First-principles data

Q: What does HSE06 give for α-O₂Te (space group P4₁2₁2) (+3% biaxial strain in the (001) plane)?
A: The a-axis length is 5.008 angstrom, the unit-cell parameter c is 7.635 angstrom, the volumetric mass density is 5.536 g/cm3, the distance from oxygen to the furthest atom in its first coordination sphere is 2.133 angstrom and the strain perpendicular to the (001) plane is -0.555 %.
Experimentally, unstrained O2Te (P41212) has a density of 5.9 g/cm³. Experimentally, unstrained O2Te (α (paratellurite), P41212) has a = 4.79 Å (single crystal).